DFT results

Within r2SCAN meta-GGA, BaPt2Sb2 (space group C2/m) is found to have a magnetization M of 0.00 μ_B/atom.

BeScNS (space group No. 186) was studied in r2SCAN+rVV10, where its magnetization M equals 0.00 μ_B/atom.

In₄V₃ReO₁₄ (space group No. 166) was studied in r2SCAN+U, where its magnetization M equals 0.00 μ_B/atom.

lithium manganese phosphate (space group No. 14) was studied in r2SCAN+U, where its magnetization M equals 0.00 μ_B/atom.

NaCu₃S₂ (space group No. 111) was studied in HSE06 hybrid DFT, where its magnetization M equals 0.00 μ_B/atom.

Within HSE06 hybrid DFT, ordered Cs₀.₈K₀.₂F (space group No. 166) is found to have a magnetization M of 0.00 μ_B/atom.

Within r2SCAN meta-GGA, YbBe₂N₂ (space group No. 164) is found to have a magnetization M of 0.01 μ_B/atom.

LiY₂F₇ (space group No. 127) was studied in DFT (PBE), where its magnetization M equals 0.00 μ_B/atom.

Ni6Al3Si (space group R3m) was studied in r2SCAN meta-GGA, where its magnetization M equals 0.00 μ_B/atom.

TaRuIrSi (space group No. 36) was studied in r2SCAN meta-GGA, where its magnetization M equals 0.00 μ_B/atom.

Ag₅CuPt₂O₈ (space group No. 10) was studied in r2SCAN meta-GGA, where its magnetization M equals 0.02 μ_B/atom.

Within r2SCAN+rVV10, Ca₃PI₃ (space group No. 221) is found to have a magnetization M of 0.00 μ_B/atom.